Calculated properties

rev-vdW-DF2 gives Si2Cl6 adsorbed on Si-terminated CoSi2(111) precovered with 2.7 Me-amd per nm² (1.49 nm² cell, Me-amd: N,N'-dimethylacetamidinate) (remark: the layer has a lower arrangement that the search missed) a q_Bader(ads) of -0.08 e, an adsorption-induced work function shift Δφ of 0.28 eV and a highest harmonic wavenumber of the adsorbate of 572 cm-1.